- 4H-SiC (P63mc), Si on C's site next to Ti on Si's site, 4H polytype, charge -1, spin 1/2, on the quasi-cubic site of C and the quasi-cubic site of Si, about Cs symmetry, nucleus: Si with 4 C at 1.84 to 1.89 Å, 3.16 Å from the atom with the most spin, mean of 2 alike: DD-PBE0 on HSE06 geometries net spin on the atom (in its Voronoi cell) 0.006 electrons